InGa<sub>3</sub>Se<sub>2</sub>S<sub>2</sub> (space group Pm), atomically thin sheet, layer count 2 by HSE06@PBE → VBM depth below vacuum 6.11 eV